Simulation summary

Sn2VS6 (R-3), 2D sheet, 2-layer-thick film / r2SCAN+D3(BJ) / mean nearest-neighbour (NN) spacing: 2.406 Å / out-of-plane distance between the outermost atoms: 8.477 Å / average interlayer distance d: 5.680 Å